Ba2ZnMoO6 (Fm-3m), (110) surface, 5.8 Å film; r²SCAN; valence band maximum below the vacuum level 5.51 eV